Simulation summary

| Compound | Space group | Case | Method | ∫(ρ↑ − ρ↓) dV over the atom's Voronoi cell [electrons] |
|---|---|---|---|---|
| diamond cubic Si | Fd-3m | vacancy of Si next to interstitial O, charge +1, spin 1/2, about C2v symmetry, nucleus: Si with 4 Si at 2.35 to 2.38 Å, 3.63 Å from the atom with the most spin, mean of 2 alike | DD-PBE0 on HSE06 geometries | 0.016 |